Compound & Method & Work of interfacial separation [J/m^2] & Shortest interatomic distance across the interface [Å] & Work function of NbIr$_3$ minus that of Bi$_4$Se$_3$ [eV] \\
\hline
NbIr$_3$(111) (Pm-3m)/Bi$_4$Se$_3$(0001) (R-3m) & r2SCAN+rVV10 & 1.89 & 2.64 & 0.84 \\